Calculations on the band of the bend of OH bonded to Si (mixed with the Si-O stretch of OH bonded to Si; motion of the slab's own bonds; one mode per cell) at the reacting site before the step O-SiMe3* + SiH2(NEt2)2 → O-SiH2(NEt2)* + SiMe3(NEt2) (earlier: SiMe3(NMe2) binds at O-H and loses NMe2 as HNMe2) on hydroxylated α-cristobalite SiO2(101) (single silanols, 4.9 OH/nm²) (computational cell 1.6 nm² in area) with rev-vdW-DF2 (remark: not checked against measurements) yield an infrared intensity (per cell, field normal to the surface) of 4.7 km/mol.
With HSE06 ΔSCF on r²SCAN geometries, we obtain for a defect pair of a substitutional Sn impurity at the Hf site and a substitutional La impurity at the Hf site in monoclinic HfO2 [P21/c, monoclinic] (charge -1, atom: O with 3 Hf at 2.04 to 2.16 Å, 2.7 Å from the defect) (remark: such values missed their lab check) a core-level O 1s binding-energy shift (relative to the same site in the perfect crystal) of -0.92 eV and a core-level O 1s binding-energy shift (relative to the mean over O's sites in the perfect crystal) of -0.66 eV.